Calculated properties

With LDA, we obtain for MnNi₃La₂Si₄ (space group P4̄m2, tetragonal) a magnetization M of 0.22 μB per atom.
Calculations on AlVO₃ (space group P6₃/mmc, hexagonal) (parallel magnetic moments) with PBEsol yield a magnetization M of 0.40 μB per atom.
With PBEsol, we obtain for Ni₃Pt₂Fe₂ (space group Cmmm, orthorhombic) (uniaxial [100] strain of +0.5%) a magnetization M of 1.15 μB per atom.
Calculations on Fe4CoAl2 (space group R-3m) (at 6 GPa) with r2SCAN yield a magnetization M of 1.49 μB per atom.